According to HSE, a F-on-O substitution neighboring a vacancy on the O sublattice in quartz (O2Si) (#154) (charge 0, spin 1/2, about C1 symmetry, nucleus: O with 2 Si at 1.62 to 1.65 Å, 1.65 Å from the atom with the most spin, the lower in isotropic coupling's size of 2 such) has a smallest-magnitude principal value of the ¹⁷O hyperfine tensor of 0.18 MHz, an intermediate-magnitude principal value of the ¹⁷O hyperfine tensor of -1.00 MHz, a principal component of A(¹⁷O) with the largest absolute value of -33.0 MHz and an A_iso^core(¹⁷O) of 8.37 MHz.